DFT results

We ran GFN1-xTB (tight binding) on ZrNb2TaS8 (space group P-6m2) (remark: doubtful: it relaxed to a cell whose proportions differ from the given one's by over 8%) and found that its lowest optical phonon at the zone centre (negative if imaginary) is -29.08 cm⁻¹. We ran LDA on CuHg2TlSe4 (space group Cm) (remark: doubtful: it includes the strain energy of another functional's geometry) and found that its formation energy is -0.1 eV per atom. We ran GGA-PBEsol on SrPdO3 (space group P63/mmc) and found that its lowest optical phonon at the zone centre (negative if imaginary) is -75.41 cm⁻¹, its mean electronic relative permittivity is 5.996 and its long-wavelength refractive index (mean over directions) is 2.449. We ran SevenNet-l3i5 (machine-learned potential) on Mo2NbC2 (space group R-3m) and found that its shear modulus (Hill average) is 96.03 GPa, its Young's modulus (Hill average) is 257.9 GPa, its elastic constant C11 is 391.4 GPa, its elastic constant C12 is 182.0 GPa, its elastic constant C13 is 224.8 GPa and its elastic constant C33 is 429.1 GPa. When Al2Mn6O (space group P-3m1) is calculated with GGA-PBEsol, the density of states within about 0.2 eV of the Fermi level is 1.037 states/eV per atom, the spin polarisation near the Fermi level is -5.20 % and the largest spin moment on one atom is 1.352 μB. We ran r²SCAN on Sc2MgSiSe6 (space group R-3) and found that its bulk modulus is 53 GPa. When Sn4Ag2Au (space group C2/m) is calculated with HSE, the density of states within about 0.2 eV of the Fermi level is 0.331 states/eV per atom. We ran GGA-PBEsol on AuZnBa6 (space group I4/mmm) and found that its calculated band gap is 0.0 eV. We ran vdW-DF-cx on WIrO4 (space group I4_1md) (remark: doubtful: it includes the strain energy of another functional's geometry) and found that its formation energy is -1.4 eV per atom. When GePb5C5Sn (space group Pmm2) is calculated with r²SCAN, the reflectance at 589 nm is 36.95 %, the extinction coefficient at 589 nm is 1.558, the refractive index at 193 nm is 1.631 and the extinction coefficient at 193 nm is 2.132. When InCs2Cl5 (space group P4/mmm) is calculated with vdW-DF2, the formation energy is -1.8 eV per atom. When a two-dimensional crystal of MoSnS4 is calculated with HSE, the ionization potential is 6.0 eV. We ran HSE03 on Al3Cu5Ni4 (space group P3m1) and found that its calculated band gap is 0.0 eV. When Ba2CaCu2Tl2O8 (space group I4/mmm) (+0.8% uniaxial strain along [100]) is calculated with GGA-PBEsol, the density of states within about 0.4 eV of the Fermi level is 0.153 states/eV per atom, the energy relative to the unstrained cell is 0.278 meV/atom and the uniaxial stress, positive in tension is 1.016 GPa. We ran GGA-PBEsol on UGeS (space group I4/mmm) and found that its density is 10.21 g/cm³, its mean distance to the nearest neighbour is 2.696 Å, its lattice constant a is 3.771 Å, its lattice constant c is 15.68 Å and its mean distance from the S site to its 5 nearest neighbours is 2.713 Å. As measured, UGeS (tetragonal, P4/nmm) has a density of 9.43 g/cm³ (X-ray density). When ZrCuAl (space group P-62m) is calculated with GGA-PBEsol (remark: without LO-TO splitting), the highest zone-center phonon frequency is 342 cm⁻¹. We ran GGA-PBEsol on Ti4Mn3Pd (space group P4/mmm) (-1.6% uniaxial strain along [110]) and found that its density of states within about 0.2 eV of the Fermi level is 0.700 states/eV per atom, its spin polarisation near the Fermi level is -20.71 %, its largest spin moment on one atom is 0.260 μB, its energy relative to the unstrained cell is 3.480 meV/atom and its uniaxial stress, positive in tension is -4.755 GPa. When AlBiCl6 (space group R-3) is calculated with GGA-PBEsol, the onset of strong absorption (10 per μm) is 3.431 eV, the reflectance at 589 nm is 17.41 %, the refractive index at 589 nm is 2.432, the extinction coefficient at 589 nm is 0.000 and the refractive index at 193 nm is 1.374. When ZnLi2SiS4 (space group I-4) is calculated with r²SCAN, the shear modulus (Hill average) is 23.45 GPa, the Young's modulus (Hill average) is 60.55 GPa, the elastic constant C11 is 71.65 GPa, the elastic constant C12 is 29.08 GPa and the elastic constant C13 is 42.17 GPa. We ran SevenNet-l3i5 (machine-learned potential) on NbScMg2O6 (space group Fm-3m) and found that its lowest optical phonon at the zone centre (negative if imaginary) is -296.0 cm⁻¹. When PdRu3Sc4 (space group I4/mmm) is calculated with r²SCAN, the density is 7.346 g/cm³, the mean distance to the nearest neighbour is 2.767 Å, the lattice constant a is 6.434 Å and the lattice constant c is 12.87 Å. We ran r²SCAN on anti-CdI2-type dititanium monoxide (space group P-3m1) and found that its lattice constant a is 2.957 Å, its lattice constant c is 4.820 Å, its density is 5.083 g/cm³, its mean distance to the nearest neighbour is 2.145 Å, its shortest distance from O to its first shell of neighbours is 2.145 Å and its longest distance from O to its first shell of neighbours is 2.145 Å. Measurements on it find a = 2.96 Å (anti-CdI2 type, 298 K) and a density of 5 g/cm³ (hexagonal, X-ray density). We ran PET-MAD-S 1.6 (machine-learned potential) on PbCsI2Br (space group Pmmm) and found that its formation energy is -1.4 eV per atom. When LaCuSb2O7Cl (space group P4/mmm) is calculated with GGA-PBEsol (remark: doubtful: the average over energy may be far from the value at the Fermi level itself, and can even change the other way), the density of states within about 0.4 eV of the Fermi level is 0.514 states/eV per atom.